Calculated properties

PBEsol+DMFT gives Mg2Mn2S3Se [Cm] a max. long-lived d moment (PM state) of 4.800 μB and a maximum equal-time d-shell moment of 4.821 μB.
PBEsol+DMFT gives Cu3Ag4Co [P3m1] a max. long-lived d moment (PM state) of 1.432 μB, a maximum equal-time d-shell moment of 1.768 μB and a ratio of the quasiparticle effective mass to the band mass of 3.722.
PBEsol+DMFT gives V5Ge [P-62m] a max. long-lived d moment (PM state) of 0.300 μB, a maximum equal-time d-shell moment of 1.939 μB and a ratio of the quasiparticle effective mass to the band mass of 1.358.
PBEsol+DMFT gives Ir6CrHf [P4/mmm] a max. long-lived d moment (PM state) of 0.693 μB, a maximum equal-time d-shell moment of 2.160 μB and a ratio of the quasiparticle effective mass to the band mass of 1.245.
PBEsol+DMFT gives HMnOBr [Pmc21] (on the lattice of HMnOCl) a max. long-lived d moment (PM state) of 4.855 μB and a maximum equal-time d-shell moment of 4.869 μB.
PBEsol+DMFT gives Ga2Co2Se5 [P-3m1] (at 4.5 GPa) a max. long-lived d moment (PM state) of 0.856 μB, a maximum equal-time d-shell moment of 1.546 μB and a ratio of the quasiparticle effective mass to the band mass of 3.184.
PBEsol+DMFT predicts that In2CuAg2Ni [P3m1] has a max. long-lived d moment (PM state) of 0.079 μB, a maximum equal-time d-shell moment of 0.949 μB and a ratio of the quasiparticle effective mass to the band mass of 1.231.
PBEsol+DMFT predicts that MnIr3O8 [R-3m] (+2% uniaxial strain along [11-20], other dimensions held) has a max. long-lived d moment (PM state) of 3.148 μB and a maximum equal-time d-shell moment of 3.330 μB.